Simulation summary

- GeLi₂RaSe₄ [I-42m, No. 121], -1.6% (001) biaxial strain: r²SCAN cell volume per atom 26.6 Å^3/atom
- Al₂Se₅Zn₂ [P-3m1, No. 164]: PBEsol+D3(BJ) (remark: without LO-TO splitting) highest Γ-point phonon frequency 473 cm-1